Simulation summary

formula	system	functional	remark	result
pristine W(110)	reaction HfCp2Cl2 → C10H9Cl2Hf* + H* (by C-H scission; HfCp2Cl2 = dichlorobis(cyclopentadienyl)hafnium) at a full inhibitor layer of aniline (bound by aniline → C6H6N* + ½ H2; 2.7 per nm²), less one molecule per cell,, 1.48 nm² periodic slab, gas held at 10 Pa	transition-state theory on rev-vdW-DF2//r²SCAN+rVV10	not checked against measurements; with estimated vibrations	Arrhenius activation energy of the surface reaction starting from the adsorbed state at 250 °C 0.60 eV; log10 k_fwd (k_fwd in s⁻¹, adsorbed reactant) at 250 °C 7.4; log10 of the backward rate constant (s⁻¹) at 250 °C 4.8; log10 γ (γ = reaction probability per collision) at 250 °C -0.1
pristine Mo(110)	reaction MoO2Br2 → MoOBr2* + O* at a full inhibitor layer of butanethiol (bound by BuSH → C4H9S* + ½ H2; 5.9 per nm²), 1.54 nm² periodic slab, gas held at 10 Pa	transition-state theory on rev-vdW-DF2//r²SCAN+rVV10	not checked against measurements; from a constrained structure, not a true saddle; the adsorbed precursor is ionized, so this holds only at about one per cell; the inhibitors move aside, over an unknown barrier; the top may be a constrained point on the way into the layer; with estimated vibrations	log10 k_fwd (k_fwd in s⁻¹, adsorbed reactant) at 400 °C -6.3
OH-covered m-HfO2(-111) (terminal hydroxyls: 2.3 nm⁻², bridging hydroxyls: 2.3 nm⁻²)	Mo(CO)6 adsorbed, 1.31 nm² periodic slab, gas held at 10 Pa	transition-state theory on optB88-vdW//r²SCAN+rVV10	not checked against measurements	log10 of the fractional coverage of physisorbed or chemisorbed intact molecules in equilibrium with the gas at 250 °C, not counting reactions -6.1
amorphous SiO2 with 4.1 OH per nm²	reaction C8H18O3P* + H2O → OctPO3H2 + OH* at a full inhibitor layer of octylphosphonic acid (bound by OctPO3H2 + OH* → PC8H18O3* + H2O; 4.1 per nm²), 1.45 nm² cell, gas at 10 Pa	transition-state theory on rev-vdW-DF2//r²SCAN+rVV10	r2SCAN+rVV10 missed its lab check on layers' densities and losses; a higher saddle may lie on the way; no saddle was found; one patch of a glass that a learned potential made; the loss may only thin the layer; the reference surface relaxed to a lower form; the slab has a lower form	log10 of the net rate per site in s⁻¹ at 150 °C, ignoring competing reactions -0.4; log10 of the net rate per site in s⁻¹ at 250 °C, ignoring competing reactions 1.7; log10 of the net rate per site in s⁻¹ at 350 °C, ignoring competing reactions 3.0; log10 of the net rate per site in s⁻¹ at 450 °C, ignoring competing reactions 3.4
bare CoSi2(111), ending in a Si-Co-Si trilayer	reaction [C6H6N]* + Ru(tmm)(CO)3 → [C6H6N]Ru(tmm)(CO)2* + CO (Ru(tmm)(CO)3 = tricarbonyl(trimethylenemethane)ruthenium) at a full inhibitor layer of aniline (bound by aniline → C6H6N* + H*; 3.6 per nm²), less one molecule per cell,, 1.10 nm² cell, gas at 10 Pa	transition-state theory on r²SCAN+rVV10	not checked against measurements; a lower path may exist; from a constrained structure, not a true saddle; with estimated vibrations	log10 of the net rate per site in s⁻¹ at 150 °C, ignoring competing reactions -23.1; log10 of the net rate per site in s⁻¹ at 250 °C, ignoring competing reactions -19.3; log10 of the net rate per site in s⁻¹ at 350 °C, ignoring competing reactions -16.6
clean TiN(100)	Mo(CO)6 adsorbed on a full inhibitor layer of 2,2,6,6-tetramethyl-3,5-heptanedione (enol) (bound by Hthd → C11H19O2* + ½ H2; 1.7 per nm²), slab cell with a surface area of 1.78 nm²	optB88-vdW//r²SCAN+rVV10	not checked against measurements; its electronic state is in doubt	adsorption energy of the intact molecule, negative when bound -0.65 eV
pristine Cu(111)	reaction Ru(acac)2(CO)2 → C12H13O6Ru* + H* (by C-H scission; Ru(acac)2(CO)2 = bis(acetylacetonato)dicarbonylruthenium), slab cell with a surface area of 1.48 nm²	optB88-vdW//r²SCAN+rVV10	r2SCAN+rVV10 missed its lab check on barriers; the adsorbed molecule has a nearly broken bond	activation barrier from the adsorbed state 1.71 eV
pristine Ir(111)	reaction Ru(tmm)(CO)3 → C7H5O3Ru* + H* (by C-H scission; Ru(tmm)(CO)3 = tricarbonyl(trimethylenemethane)ruthenium) at a full inhibitor layer of aniline (bound by aniline → aniline*; 1.3 per nm²), less one molecule per cell,, 1.59 nm² periodic slab, gas held at 10 Pa	transition-state theory on optB88-vdW//r²SCAN+rVV10	not checked against measurements; with estimated vibrations	Arrhenius activation energy of the surface reaction starting from the adsorbed state at 250 °C 0.09 eV; log10 k_fwd (k_fwd in s⁻¹, adsorbed reactant) at 250 °C 12.2; log10 of the backward rate constant (s⁻¹) at 250 °C 9.3; log10 γ (γ = reaction probability per collision) at 250 °C 0.0
Mo native oxide, modeled as a-MoO3 with 4.1 OH/nm²	tricarbonyl(trimethylenemethane)ruthenium adsorbed on a full inhibitor layer of butylphosphonic acid (bound by BuPO3H2 + OH* → PC4H10O3* + H2O; 3.4 per nm²), slab cell with a surface area of 1.46 nm²	transition-state theory on HSE06-D3(BJ)//r²SCAN+rVV10	not checked against measurements; one patch of a glass that a learned potential made; with estimated vibrations	base-10 logarithm of the rate constant for desorption of the intact molecule in s⁻¹ at 150 °C 12.7
bare NiAl(110)	reaction BuSH → SBu* + H* (by S-H scission; BuSH = butanethiol), 0.92 nm² cell, gas at 10 Pa	transition-state theory on optB88-vdW//r²SCAN+rVV10	r2SCAN+rVV10 missed its lab check on sticking probabilities; an unconfirmed saddle; assumes that the H is carried off; with estimated vibrations	log10 of the net rate per site in s⁻¹ at 150 °C, ignoring competing reactions 4.4; log10 of the net rate per site in s⁻¹ at 250 °C, ignoring competing reactions 4.2; log10 of the net rate per site in s⁻¹ at 350 °C, ignoring competing reactions 3.7; log10 of the net rate per site in s⁻¹ at 450 °C, ignoring competing reactions 3.2
(0001) surface of β-Si3N4 bearing 6.0 chlorine atoms and 6.0 NH groups per square nanometer	tricarbonyl(2,3-dimethylbutadiene)ruthenium adsorbed, 1.50 nm² periodic slab, gas held at 10 Pa	transition-state theory on rev-vdW-DF2//r²SCAN+rVV10	not checked against measurements	log10 of the fractional coverage of physisorbed or chemisorbed intact molecules in equilibrium with the gas at 250 °C, not counting reactions -10.8
(2×2)-O/Ru(0001) with 1/4 ML of O at hcp sites	reaction Hf(OtBu)4 → Hf(OtBu)3* + OtBu* (Hf(OtBu)4 = tetrakis(tert-butoxo)hafnium), 1.76 nm² periodic slab, gas held at 10 Pa	transition-state theory on r²SCAN+rVV10	this method missed its lab check on sticking probabilities; includes a rearrangement of the surface; the saddle covers only part of the step; the saddle may be that of another motion	Arrhenius activation energy of the surface reaction starting from the adsorbed state at 250 °C 0.33 eV; log10 of the prefactor of the reaction from the adsorbed state in s⁻¹ at 250 °C 13.7; log10 k_fwd (k_fwd in s⁻¹, adsorbed reactant) at 250 °C 10.6; log10 of the forward rate per site in s⁻¹ at 250 °C, ignoring the reverse reaction 4.0